Simulation summary

Crystal; Symmetry; Case; Theory; Remark; Result
BaMg2Si2; I4/mmm, No. 139; hole carriers; r²SCAN + spin-orbit coupling; The undoped crystal's own electrons and holes change the coefficient by 10 μV/K or more up to 10²¹ per cm³ at 300 K, up to 10²¹ at 600 K and up to 10²¹ at 900 K, and the second set's often at heavier doping and lower temperature too. Those values, of which some even have their sign reversed, hang on the overlap, and on giving electrons and holes the same relaxation time. r2SCAN can close a real gap. HSE06 gives these bands no gap; "thermoelectric power (TEP) at room temperature with doping of 1e+18 per cubic centimetre 2 μV K⁻¹; thermoelectric power (TEP) at room temperature with doping of 1e+19 per cubic centimetre 2 μV K⁻¹; thermoelectric power (TEP) at room temperature with doping of 1e+20 per cubic centimetre 4 μV K⁻¹; thermoelectric power (TEP) at room temperature with doping of 1e+21 per cubic centimetre 11 μV K⁻¹"
Na(CH4ON2)Cl·H2O; C2, No. 5; CB electrons; r²SCAN + spin-orbit coupling; -; "thermoelectric power (TEP) at room temperature with doping of 1e+18 per cubic centimetre -423 μV K⁻¹; thermoelectric power (TEP) at room temperature with doping of 1e+19 per cubic centimetre -231 μV K⁻¹; thermoelectric power (TEP) at room temperature with doping of 1e+20 per cubic centimetre -78 μV K⁻¹"
Mg4SSe3; Pm-3m, No. 221; CB electrons; r²SCAN + spin-orbit coupling; -; "thermoelectric power (TEP) at room temperature with doping of 1e+18 per cubic centimetre -349 μV K⁻¹; thermoelectric power (TEP) at room temperature with doping of 1e+19 per cubic centimetre -167 μV K⁻¹; thermoelectric power (TEP) at room temperature with doping of 1e+20 per cubic centimetre -77 μV K⁻¹"
zircon-type O4PSc; I41/amd, No. 141; CB electrons; r²SCAN + spin-orbit coupling; -; "thermoelectric power (TEP) at room temperature with doping of 1e+18 per cubic centimetre -820 μV K⁻¹; thermoelectric power (TEP) at room temperature with doping of 1e+19 per cubic centimetre -622 μV K⁻¹; thermoelectric power (TEP) at room temperature with doping of 1e+20 per cubic centimetre -423 μV K⁻¹; thermoelectric power (TEP) at room temperature with doping of 1e+21 per cubic centimetre -224 μV K⁻¹"
CuLa4LiO8; Cmmm, No. 65; CB electrons; r²SCAN + spin-orbit coupling; The undoped crystal's own electrons and holes change the coefficient by 10 μV/K or more up to 10¹⁸ per cm³ at 900 K, and the second set's often at heavier doping and lower temperature too. Those values hang on the gap, and on giving electrons and holes the same relaxation time. r2SCAN usually makes a gap too narrow. HSE06 gives these bands a gap of 2.64 eV; "thermoelectric power (TEP) at room temperature with doping of 1e+18 per cubic centimetre -671 μV K⁻¹; thermoelectric power (TEP) at room temperature with doping of 1e+19 per cubic centimetre -473 μV K⁻¹; thermoelectric power (TEP) at room temperature with doping of 1e+20 per cubic centimetre -275 μV K⁻¹; thermoelectric power (TEP) at room temperature with doping of 1e+21 per cubic centimetre -85 μV K⁻¹"
Br2ORb4; I4/mmm, No. 139; CB electrons; HSE06 + spin-orbit coupling; -; "thermoelectric power (TEP) at room temperature with doping of 1e+18 per cubic centimetre -377 μV K⁻¹; thermoelectric power (TEP) at room temperature with doping of 1e+19 per cubic centimetre -190 μV K⁻¹; thermoelectric power (TEP) at room temperature with doping of 1e+20 per cubic centimetre -57 μV K⁻¹"
Na2TiGeO5; P4/nmm; holes; r²SCAN + spin-orbit coupling; -; "thermoelectric power (TEP) at room temperature with doping of 1e+18 per cubic centimetre 678 μV K⁻¹; thermoelectric power (TEP) at room temperature with doping of 1e+19 per cubic centimetre 480 μV K⁻¹; thermoelectric power (TEP) at room temperature with doping of 1e+20 per cubic centimetre 283 μV K⁻¹; thermoelectric power (TEP) at room temperature with doping of 1e+21 per cubic centimetre 94 μV K⁻¹"
AsBaCu; P63/mmc, No. 194; CB electrons; HSE06 + spin-orbit coupling; -; "thermoelectric power (TEP) at room temperature with doping of 1e+18 per cubic centimetre -102 μV K⁻¹; thermoelectric power (TEP) at room temperature with doping of 1e+19 per cubic centimetre -262 μV K⁻¹; thermoelectric power (TEP) at room temperature with doping of 1e+20 per cubic centimetre -108 μV K⁻¹; thermoelectric power (TEP) at room temperature with doping of 1e+21 per cubic centimetre -31 μV K⁻¹"
BaCu7K3S6; C2/m, No. 12; CB electrons; HSE06 + spin-orbit coupling; -; "thermoelectric power (TEP) at room temperature with doping of 1e+18 per cubic centimetre -499 μV K⁻¹; thermoelectric power (TEP) at room temperature with doping of 1e+19 per cubic centimetre -301 μV K⁻¹; thermoelectric power (TEP) at room temperature with doping of 1e+20 per cubic centimetre -110 μV K⁻¹; thermoelectric power (TEP) at room temperature with doping of 1e+21 per cubic centimetre -14 μV K⁻¹"
F2Ge2O; C2/m, No. 12; CB electrons; HSE06 + spin-orbit coupling; -; "thermoelectric power (TEP) at room temperature with doping of 1e+18 per cubic centimetre -620 μV K⁻¹; thermoelectric power (TEP) at room temperature with doping of 1e+19 per cubic centimetre -422 μV K⁻¹; thermoelectric power (TEP) at room temperature with doping of 1e+20 per cubic centimetre -231 μV K⁻¹; thermoelectric power (TEP) at room temperature with doping of 1e+21 per cubic centimetre -85 μV K⁻¹"
IrSiS; P21/c; electrons; r²SCAN + spin-orbit coupling; The undoped crystal's own electrons and holes change the coefficient by 10 μV/K or more up to 10¹⁸ per cm³ at 900 K, and the second set's often at heavier doping and lower temperature too. Those values hang on the gap, and on giving electrons and holes the same relaxation time. r2SCAN usually makes a gap too narrow. HSE06 gives these bands a gap of 1.75 eV; "thermoelectric power (TEP) at room temperature with doping of 1e+18 per cubic centimetre -610 μV K⁻¹; thermoelectric power (TEP) at room temperature with doping of 1e+19 per cubic centimetre -413 μV K⁻¹; thermoelectric power (TEP) at room temperature with doping of 1e+20 per cubic centimetre -230 μV K⁻¹; thermoelectric power (TEP) at room temperature with doping of 1e+21 per cubic centimetre -75 μV K⁻¹"
Ga2S4Sb; P4/nnc, No. 126; CB electrons; HSE06 + spin-orbit coupling; -; "thermoelectric power (TEP) at room temperature with doping of 1e+18 per cubic centimetre -654 μV K⁻¹; thermoelectric power (TEP) at room temperature with doping of 1e+19 per cubic centimetre -455 μV K⁻¹; thermoelectric power (TEP) at room temperature with doping of 1e+20 per cubic centimetre -259 μV K⁻¹; thermoelectric power (TEP) at room temperature with doping of 1e+21 per cubic centimetre -70 μV K⁻¹"
C2N2S2Sr; C2/c, No. 15; CB electrons; r²SCAN + spin-orbit coupling; -; "thermoelectric power (TEP) at room temperature with doping of 1e+18 per cubic centimetre -716 μV K⁻¹; thermoelectric power (TEP) at room temperature with doping of 1e+19 per cubic centimetre -518 μV K⁻¹; thermoelectric power (TEP) at room temperature with doping of 1e+20 per cubic centimetre -320 μV K⁻¹; thermoelectric power (TEP) at room temperature with doping of 1e+21 per cubic centimetre -127 μV K⁻¹"
CdClHO; P63mc, No. 186; CB electrons; r²SCAN + spin-orbit coupling; -; "thermoelectric power (TEP) at room temperature with doping of 1e+18 per cubic centimetre -350 μV K⁻¹; thermoelectric power (TEP) at room temperature with doping of 1e+19 per cubic centimetre -166 μV K⁻¹; thermoelectric power (TEP) at room temperature with doping of 1e+20 per cubic centimetre -45 μV K⁻¹"
chalcopyrite AgInS2; -; CB electrons; r²SCAN + spin-orbit coupling; The undoped crystal's own electrons and holes change the coefficient by 10 μV/K or more up to 10¹⁸ per cm³ at 900 K, and the second set's often at heavier doping and lower temperature too. Those values hang on the gap, and on giving electrons and holes the same relaxation time. r2SCAN usually makes a gap too narrow. HSE06 gives these bands a gap of 1.48 eV; "thermoelectric power (TEP) at room temperature with doping of 1e+18 per cubic centimetre -243 μV K⁻¹; thermoelectric power (TEP) at room temperature with doping of 1e+19 per cubic centimetre -89 μV K⁻¹; thermoelectric power (TEP) at room temperature with doping of 1e+20 per cubic centimetre -26 μV K⁻¹"
BaO6SrZr2; Cmmm, No. 65; hole carriers; HSE06 + spin-orbit coupling; -; "thermoelectric power (TEP) at room temperature with doping of 1e+18 per cubic centimetre 650 μV K⁻¹; thermoelectric power (TEP) at room temperature with doping of 1e+19 per cubic centimetre 453 μV K⁻¹; thermoelectric power (TEP) at room temperature with doping of 1e+20 per cubic centimetre 269 μV K⁻¹; thermoelectric power (TEP) at room temperature with doping of 1e+21 per cubic centimetre 131 μV K⁻¹"
Al2O7SiSr2; P21, No. 4; hole carriers; r²SCAN + spin-orbit coupling; The holes are so heavy that they may hop rather than move in bands, which the calculation assumes; "thermoelectric power (TEP) at room temperature with doping of 1e+18 per cubic centimetre 735 μV K⁻¹; thermoelectric power (TEP) at room temperature with doping of 1e+19 per cubic centimetre 536 μV K⁻¹; thermoelectric power (TEP) at room temperature with doping of 1e+20 per cubic centimetre 339 μV K⁻¹; thermoelectric power (TEP) at room temperature with doping of 1e+21 per cubic centimetre 149 μV K⁻¹"
Ag2BaSe2SiTe2; C2, No. 5; CB electrons; r²SCAN + spin-orbit coupling; The undoped crystal's own electrons and holes change the coefficient by 10 μV/K or more up to 10¹⁸ per cm³ at 600 K and up to 10¹⁹ at 900 K, and the second set's often at heavier doping and lower temperature too. Those values hang on the gap, and on giving electrons and holes the same relaxation time. r2SCAN usually makes a gap too narrow. HSE06 gives these bands a gap of 0.93 eV; "thermoelectric power (TEP) at room temperature with doping of 1e+18 per cubic centimetre -389 μV K⁻¹; thermoelectric power (TEP) at room temperature with doping of 1e+19 per cubic centimetre -199 μV K⁻¹; thermoelectric power (TEP) at room temperature with doping of 1e+20 per cubic centimetre -61 μV K⁻¹"
ZnC8O4F4·4H2O; P-1; holes; HSE06 + spin-orbit coupling; The holes are so heavy that they may hop rather than move in bands, which the calculation assumes; "thermoelectric power (TEP) at room temperature with doping of 1e+18 per cubic centimetre 753 μV K⁻¹; thermoelectric power (TEP) at room temperature with doping of 1e+19 per cubic centimetre 554 μV K⁻¹; thermoelectric power (TEP) at room temperature with doping of 1e+20 per cubic centimetre 355 μV K⁻¹; thermoelectric power (TEP) at room temperature with doping of 1e+21 per cubic centimetre 149 μV K⁻¹"
KAlF4; P21/m; electrons; r²SCAN + spin-orbit coupling; -; "thermoelectric power (TEP) at room temperature with doping of 1e+18 per cubic centimetre -422 μV K⁻¹; thermoelectric power (TEP) at room temperature with doping of 1e+19 per cubic centimetre -229 μV K⁻¹; thermoelectric power (TEP) at room temperature with doping of 1e+20 per cubic centimetre -77 μV K⁻¹"
AgAsCa; P-62m, No. 189; CB electrons; r²SCAN + spin-orbit coupling; The undoped crystal's own electrons and holes change the coefficient by 10 μV/K or more up to 10¹⁸ per cm³ at 300 K, up to 10¹⁹ at 600 K and up to 10¹⁹ at 900 K, and the second set's often at heavier doping and lower temperature too. Those values, of which some even have their sign reversed, hang on the gap, and on giving electrons and holes the same relaxation time. r2SCAN usually makes a gap too narrow. HSE06 gives these bands a gap of 0.07 eV; "thermoelectric power (TEP) at room temperature with doping of 1e+18 per cubic centimetre -33 μV K⁻¹; thermoelectric power (TEP) at room temperature with doping of 1e+19 per cubic centimetre -107 μV K⁻¹; thermoelectric power (TEP) at room temperature with doping of 1e+20 per cubic centimetre -25 μV K⁻¹"
O9ScV3; C2/c, No. 15; CB electrons; r²SCAN + spin-orbit coupling; -; "thermoelectric power (TEP) at room temperature with doping of 1e+18 per cubic centimetre -571 μV K⁻¹; thermoelectric power (TEP) at room temperature with doping of 1e+19 per cubic centimetre -374 μV K⁻¹; thermoelectric power (TEP) at room temperature with doping of 1e+20 per cubic centimetre -188 μV K⁻¹; thermoelectric power (TEP) at room temperature with doping of 1e+21 per cubic centimetre -57 μV K⁻¹"
AsGa3Se3; Cm, No. 8; CB electrons; HSE06 + spin-orbit coupling; -; "thermoelectric power (TEP) at room temperature with doping of 1e+18 per cubic centimetre -244 μV K⁻¹; thermoelectric power (TEP) at room temperature with doping of 1e+19 per cubic centimetre -91 μV K⁻¹; thermoelectric power (TEP) at room temperature with doping of 1e+20 per cubic centimetre -48 μV K⁻¹"
Ba3O9Sc2Te; P63mc, No. 186; hole carriers; r²SCAN + spin-orbit coupling; -; "thermoelectric power (TEP) at room temperature with doping of 1e+18 per cubic centimetre 607 μV K⁻¹; thermoelectric power (TEP) at room temperature with doping of 1e+19 per cubic centimetre 411 μV K⁻¹; thermoelectric power (TEP) at room temperature with doping of 1e+20 per cubic centimetre 234 μV K⁻¹; thermoelectric power (TEP) at room temperature with doping of 1e+21 per cubic centimetre 126 μV K⁻¹"
Ba2N3Nb; C2/c, No. 15; hole carriers; r²SCAN + spin-orbit coupling; -; "thermoelectric power (TEP) at room temperature with doping of 1e+18 per cubic centimetre 645 μV K⁻¹; thermoelectric power (TEP) at room temperature with doping of 1e+19 per cubic centimetre 448 μV K⁻¹; thermoelectric power (TEP) at room temperature with doping of 1e+20 per cubic centimetre 261 μV K⁻¹; thermoelectric power (TEP) at room temperature with doping of 1e+21 per cubic centimetre 112 μV K⁻¹"
B2NiW2; Immm, No. 71; CB electrons; HSE06 + spin-orbit coupling; -; "thermoelectric power (TEP) at room temperature with doping of 1e+18 per cubic centimetre -6 μV K⁻¹; thermoelectric power (TEP) at room temperature with doping of 1e+19 per cubic centimetre -7 μV K⁻¹; thermoelectric power (TEP) at room temperature with doping of 1e+20 per cubic centimetre -18 μV K⁻¹; thermoelectric power (TEP) at room temperature with doping of 1e+21 per cubic centimetre -47 μV K⁻¹"
Mg2TeSe; P3m1; electrons; HSE06 + spin-orbit coupling; -; "thermoelectric power (TEP) at room temperature with doping of 1e+18 per cubic centimetre -298 μV K⁻¹; thermoelectric power (TEP) at room temperature with doping of 1e+19 per cubic centimetre -124 μV K⁻¹; thermoelectric power (TEP) at room temperature with doping of 1e+20 per cubic centimetre -32 μV K⁻¹"
C2Cs2Pt; P-3m1, No. 164; hole carriers; HSE06 + spin-orbit coupling; -; "thermoelectric power (TEP) at room temperature with doping of 1e+18 per cubic centimetre 676 μV K⁻¹; thermoelectric power (TEP) at room temperature with doping of 1e+19 per cubic centimetre 477 μV K⁻¹; thermoelectric power (TEP) at room temperature with doping of 1e+20 per cubic centimetre 278 μV K⁻¹; thermoelectric power (TEP) at room temperature with doping of 1e+21 per cubic centimetre 71 μV K⁻¹"
MgO4RhSc; Imma, No. 74; hole carriers; r²SCAN + spin-orbit coupling; -; "thermoelectric power (TEP) at room temperature with doping of 1e+18 per cubic centimetre 575 μV K⁻¹; thermoelectric power (TEP) at room temperature with doping of 1e+19 per cubic centimetre 377 μV K⁻¹; thermoelectric power (TEP) at room temperature with doping of 1e+20 per cubic centimetre 190 μV K⁻¹; thermoelectric power (TEP) at room temperature with doping of 1e+21 per cubic centimetre 66 μV K⁻¹"
O8SnTiZr2; P2, No. 3; CB electrons; r²SCAN + spin-orbit coupling; -; "thermoelectric power (TEP) at room temperature with doping of 1e+18 per cubic centimetre -703 μV K⁻¹; thermoelectric power (TEP) at room temperature with doping of 1e+19 per cubic centimetre -505 μV K⁻¹; thermoelectric power (TEP) at room temperature with doping of 1e+20 per cubic centimetre -310 μV K⁻¹; thermoelectric power (TEP) at room temperature with doping of 1e+21 per cubic centimetre -127 μV K⁻¹"
alpha′-Ga2S3; Cc, No. 9; CB electrons; HSE06 + spin-orbit coupling; -; "thermoelectric power (TEP) at room temperature with doping of 1e+18 per cubic centimetre -327 μV K⁻¹; thermoelectric power (TEP) at room temperature with doping of 1e+19 per cubic centimetre -147 μV K⁻¹; thermoelectric power (TEP) at room temperature with doping of 1e+20 per cubic centimetre -46 μV K⁻¹"
F2K3NaO6P2; P-3m1, No. 164; CB electrons; HSE06 + spin-orbit coupling; -; "thermoelectric power (TEP) at room temperature with doping of 1e+18 per cubic centimetre -410 μV K⁻¹; thermoelectric power (TEP) at room temperature with doping of 1e+19 per cubic centimetre -219 μV K⁻¹; thermoelectric power (TEP) at room temperature with doping of 1e+20 per cubic centimetre -71 μV K⁻¹"